DFT results

When Ge_Ti in cubic perovskite TiSrO3 (1/8 substitution) is calculated with RS-DDH, the calculated widest gap near the Fermi level is 3.567 eV and the calculated gap between filled and empty levels is 3.567 eV. Experiment gives undoped TiSrO3 (cubic perovskite, Pm-3m) a band gap of 3.2 eV.

We ran PBEsol+DMFT on AlNiCo2 [#160] and found that its largest lasting moment of a d shell in the paramagnet is 0.940 μB and its largest instantaneous moment of a d shell is 1.664 μB.

When neutral v_Cu in In3Cu2Au3Pd [#189] (27-atom simulation cell, with respect to the elemental phases) is calculated with r2SCAN+SOC (remark: doubtful: it includes the strain energy of another functional's geometry), the formation energy is -0.18 eV.

We ran HSE06 on a slab model of the (0001) surface of InZr3 (~10 Å thick, outermost In replaced by Al) and found that its density of states within about 0.2 eV of the Fermi level is 1.059 states/eV per atom.

We ran LAK on neutral Ge_Si (site 2 of 4) in SnSiGe2 [#8] (32-atom simulation cell, with respect to the elemental phases) (remark: doubtful: it includes the strain energy of another functional's geometry) and found that its formation energy is -0.05 eV.

We ran rev-vdW-DF2 on GaZn4Au [#123] and found that its density of states within about 0.4 eV of the Fermi level is 0.246 states/eV per atom.

When In_Ge in Fe3LaGe2 [#194] (1/12 substitution) is calculated with HSE06, the density of states within about 0.4 eV of the Fermi level is 0.419 states/eV per atom, the spin polarisation near the Fermi level is -18.75 %, the net spin moment of the cell is 44.92 μB and the largest spin moment on one atom is 2.973 μB.

We ran PBEsol on neutral v_Ga (next to 4 N) in Al3Ga3N4As2 [#156] (36-atom simulation cell, with respect to the elemental phases) and found that its formation energy is 0.66 eV.

We ran HISS on the (11-20) surface of Mg2NiO3 [P-3m1] (8.9 Å film) and found that its largest spin moment on one atom is 1.757 μB.

When neutral Mg_Nb in Zn2NbMg [#123] (32-atom supercell) is calculated with vdW-DF-cx, the density of states within about 0.4 eV of the Fermi level is 0.346 states/eV per atom.

We ran HSE06 on a neutral F vacancy in Cs2NaAlF6 [Fm-3m] (40-atom cell) and found that its calculated widest gap near the Fermi level is 6.394 eV, its calculated gap between filled and empty levels is 1.802 eV, its net spin moment of the cell is 1 μB and its largest spin moment on one atom is 0.055 μB.

We ran LDA on Sn6Rh4Ba [#121] (remark: doubtful: it includes the strain energy of another functional's geometry) and found that its formation energy is -0.60 eV/atom.

When the (100) surface of GaAl4Sb5 [I-4m2] (4.4 Å film) is calculated with r2SCAN, the calculated band gap is 1.60 eV. Experimentally, Al0.8Ga0.2Sb (alloy, F-43m) has a band gap of 1.49 eV (300 K, cast ingot, p-type 8.6e17 to 2.8e18 cm-3, optical).

We ran HSE06 on Ga3Al3PAs5 [#146] and found that its formation energy is -0.55 eV/atom.

When Au_Nb (5-fold site) in Nb5Ba2O9 [#123] (1/10 substitution) is calculated with r2SCAN+SOC, the density of states within about 0.4 eV of the Fermi level is 0.123 states/eV per atom.

We ran PBEsol+DMFT on CsFeMo2O8 [P-3] (remark: not the ground state) and found that its largest lasting moment of a d shell in the paramagnet is 4.642 μB and its largest instantaneous moment of a d shell is 4.679 μB.

We ran r2SCAN+D3(BJ) on a neutral In vacancy (site 2 of 7) in In7GaTe2Se6 [Pm] (32-atom cell) and found that its mean outward shift of the defect site's first shell of neighbours is -0.364 Å and its largest shift of a host atom is 1.048 Å.

We ran MS2 on Sn_Mg in Mg2BaGe2 [#139] (1/10 substitution) (remark: doubtful: it includes the strain energy of another functional's geometry) and found that its substitution energy is 0.54 eV.

We ran vdW-DF on a (010) slab of HgMgS2 [#26] (14.0 Å thick film) and found that its ionization potential is 6.05 eV.

When Cr4SbSe8 [R-3m] is calculated with AM05, the density of states within about 0.4 eV of the Fermi level is 0.472 states/eV per atom, the spin polarisation near the Fermi level is 87.38 % and the largest spin moment on one atom is 3.128 μB.

When a nanosheet of Sn2NbHfS8 [#6] (2 monolayers) is calculated with rVV10, the density of states within about 0.2 eV of the Fermi level is 0.355 states/eV per atom.

We ran MACE-MPA-0 (machine-learned potential) on Al2Zn2Ca [#139] and found that its bulk modulus is 58 GPa.

We ran SG4 on Ag2RhZr [#139] and found that its formation energy is -0.36 eV/atom.

We ran r2SCAN on In_Cd in SnCr2CdO6 [#146] (1/4 substitution) and found that its lattice constant a is 5.274 Å, its lattice constant c is 13.93 Å, its mean distance from the doped site to its 6 nearest neighbours is 2.215 Å and its change in volume per atom is 0.719 %.

When Sr_Ca (site 2 of 3) in Zn4AuCa5 [#123] (dopant: Sr, 20%) is calculated with r2SCAN, the lattice constant a is 3.694 Å, the lattice constant c is 18.38 Å, the mean distance from the doped site to its 8 nearest neighbours is 3.332 Å and the change in volume per atom is 3.396 %.

We ran rMS-RPBEl on Pt_Ir in Al3Ir [#194] (dopant: Pt, 25%) and found that its density of states within about 0.4 eV of the Fermi level is 0.193 states/eV per atom.

We ran PBEsol on neutral v_N in TiHfN2 [#141] (32-atom supercell) and found that its density of states within about 0.4 eV of the Fermi level is 0.396 states/eV per atom.

When Ir substituting for Co (next to 2 Ag, 8 Co and 2 Cu) in Co6AgCu [C2/m] (1 in 24) is calculated with PBEsol, the lattice constant a is 8.005 Å, the lattice constant b is 3.564 Å, the lattice constant c is 7.192 Å, the mean distance from the doped site to its 12 nearest neighbours is 2.572 Å and the change in volume per atom is 1.228 %.

When Rh_Sr in NaCl-type SrO (1/27 substitution) is calculated with r2SCAN+D3(BJ)-ATM (remark: doubtful: a missing or small moment may come from starting with too little spin, or none), the net spin moment of the cell is 1 μB and the largest spin moment on one atom is 0.931 μB.

When RhNaRb2Cl6 [#164] is calculated with HSEsol, the calculated smallest direct gap is 3.584 eV.

We ran r2SCAN on Mg substituting for Ag (10-fold site) in LaAg9Zn3 [P-1] (1 in 18) and found that its lattice constant a is 5.281 Å, its lattice constant b is 7.113 Å, its lattice constant c is 7.161 Å, its mean distance from the doped site to its 10 nearest neighbours is 2.789 Å and its change in volume per atom is 0.205 %.

We ran vdW-DF-cx on a (001) slab of Pd2RhV2 [#139] (9.4 Å thick film) (remark: doubtful: it includes the strain energy of another functional's geometry) and found that its surface energy is 1.65 J/m2.